Computed values

Within PET-OMat-S (machine-learned potential), Fe$_2$Al (I4$_1$/amd) is found to have a volume of 12 Å³/atom.

potassium manganese chloride (KMnCl$_3$) (P2$_1$/m) was studied in PBEsol (remark: not the ground state), where its volume equals 30 Å³/atom.